α-Al2O3(1-102) (initially bare) at a coverage of 8.2 HBr/nm², 1.22 nm² supercell by r2SCAN+rVV10 (remark: a rebuilt layer, which a real surface needn't reach; from a provisional projection) => average ICOHP of the Br-Al bonds for added Br coordinated to 1 Al -5.96 eV, ICOBI-derived mean bond order of Br–Al bonds formed by added Br having 1 Al in the first coordination shell 0.77